DFT results

* MnAlSiO₅ (Pnnm, no. 58): r2SCAN+U and HSE06 strongest infrared line wavenumber 585 cm⁻¹, intensity of the strongest IR band 1150 km/mol, total infrared intensity 6220 km/mol, max. polar LO freq. 1060 cm⁻¹
* Ag₂MgInF₇ weberite: r2SCAN strongest infrared line wavenumber 486 cm⁻¹, intensity of the strongest IR band 294 km/mol, total infrared intensity 2331 km/mol, max. polar LO freq. 588 cm⁻¹
* stillwellite-type barium borophosphate: r2SCAN strongest infrared line wavenumber 933 cm⁻¹, intensity of the strongest IR band 1779 km/mol, total infrared intensity 6313 km/mol, max. polar LO freq. 1249 cm⁻¹
* Ba₆Y₂Co₄O₁₅ (P2/c, no. 13): r2SCAN+U and PBEsol+U strongest infrared line wavenumber 577 cm⁻¹, intensity of the strongest IR band 2572 km/mol, total infrared intensity 22700 km/mol, max. polar LO freq. 733 cm⁻¹